Compound	Space group	System	measured	Functional	Remark	Result
SbInO₃	Pnma	-	-	DFT-PBEsol	-	mh* (harmonic average over directions) 1.703 m0; median optical transition energy 5.721 eV
ZnSiO₃ ilmenite	-	ε_biax = -1% in the (101̄0) plane	-	SG4	doubtful	mh* (harmonic average over directions) 2.016 m0
GaAlSb2	R3m	-	-	DFT-PBEsol	-	mh* (harmonic average over directions) 0.078 m0
La₂PbTiO₆	R3	-	-	DFT-PBEsol	doubtful	mh* (harmonic average over directions) 1.774 m0
C₆H₁₄N₄O₆	P2₁/c	ε_biax = +1.5% in the (100) plane	-	SG4	doubtful	mh* (harmonic average over directions) 6.315 m0
SnTeS₄	P2/m	shear strain of +3% between the [100] and [010] directions	-	HSE06+D3	doubtful	mh* (harmonic average over directions) 0.648 m0
Ga5Al3Se7S	P3m1	+4.5% shear strain between [11-20] and [0001]	-	r2SCAN+D3(BJ)	-	mh* (harmonic average over directions) 0.614 m0; strain energy per atom 1.248 meV per atom; shear stress component 0.330 GPa
K3Na2AuO2Te	P-4m2	+2% biaxial strain in the (001) plane	-	r2SCAN+D4	-	mh* (harmonic average over directions) 1.622 m0; strain energy per atom 3.626 meV per atom; average of the two in-plane principal stresses (tension taken as positive) 1.051 GPa
SrAg₂C₂O₆	P3̄	-	-	DFT (r2SCAN)	doubtful	mh* (harmonic average over directions) 2.565 m0
r-BN	-	-	-	SCAN	-	mh* (harmonic average over directions) 0.923 m0
beta-GaS	P63/mmc	+6.75% shear strain between [11-20] and [1-100]	-	r2SCAN+D3(BJ)	-	mh* (harmonic average over directions) 0.477 m0; strain energy per atom 13.91 meV per atom; shear stress component 3.081 GPa
Ca₂AgCuS₂F₂	P4̄m2	at the lattice parameters of Sr₂AgCuS₂F₂	-	AM05	-	mh* (harmonic average over directions) 0.896 m0
C10H12O8	P-1	at 6 GPa	-	rVV10	-	mh* (harmonic average over directions) 3.249 m0
CS₂	Cmce	P = 1 GPa	-	rev-vdW-DF2	doubtful	mh* (harmonic average over directions) 0.884 m0
chalcopyrite CuAlS2	I-42d	+2.25% shear strain between [100] and [001]	unstrained CuAlS2 (I-42d): hole mass 1.1 m_e (single crystal, heavy holes, topmost valence band V1, from exciton translation mass 1.0-1.3, exciton reflectivity analysis)	DFT (r2SCAN)	-	mh* (harmonic average over directions) 0.878 m0; strain energy per atom 1.554 meV per atom; shear stress component 1.195 GPa
TaI3Br	C2/m	-	-	optB88-vdW	doubtful	mh* (harmonic average over directions) 0.745 m0
CsGeO6Cl	P312	+1.6% uniaxial strain along [11-20]	-	mBEEF	doubtful	mh* (harmonic average over directions) 6.403 m0
SiF₄	C2/c	-	-	PBEsol+D3(BJ)	doubtful	mh* (harmonic average over directions) 6.745 m0
C₂H₆Br₅SeTa	Cmc2₁	under biaxial strain of +1.6% in the (100) plane, other dimensions fixed	-	r2SCAN+rVV10	-	mh* (harmonic average over directions) 2.849 m0; strain energy per atom 0.710 meV per atom; average of the two in-plane principal stresses (tension taken as positive) 0.350 GPa
MgPb4SSe4	I4/m	-	-	DFT (LDA)	-	mh* (harmonic average over directions) 0.198 m0
Rb₂MgCdF₆	Fm3̄m	-	-	hybrid DFT (HSE06)	doubtful: two programs disagree under PBEsol	mh* (harmonic average over directions) 7.236 m0
C₆H₆N₄O₂	P1̄	under biaxial strain of +2% in the (100) plane, other dimensions fixed	-	HISS	doubtful	mh* (harmonic average over directions) 5.302 m0
Ge₄SSe₃	Pm	uniaxial [010] strain of +1%	-	rev-vdW-DF2	-	mh* (harmonic average over directions) 0.513 m0; strain energy per atom 0.336 meV per atom; σ (uniaxial, tension positive) 0.498 GPa
Ga₄TeSe₃	Cm	+2.4% [010] uniaxial strain, lateral dimensions fixed	-	vdW-DF-C09	doubtful: the differences between the cells may be largely numerical noise or rounding	mh* (harmonic average over directions) 0.231 m0